Computed values

Formula	Symmetry	System	Functional	Remark	Principal ¹³⁹La hyperfine coupling of smallest magnitude [MHz]	Middle eigenvalue of the ¹³⁹La hyperfine interaction tensor (ordered by absolute value) [MHz]	Largest-magnitude principal value of the ¹³⁹La hyperfine tensor [MHz]
hexagonal La2O3	P-3m1	Al on La's site, charge -1, spin 1/2, about Cs symmetry, nucleus: La with 7 O at 2.41 to 2.94 Å, with the most spin, mean of 2 alike	HSE06	hardly checked against measurements for such a metal; the cell is far too small for this state; the orbital term is left out, and may be large; the isotropic part lacks core polarization	10.8	11.3	37.5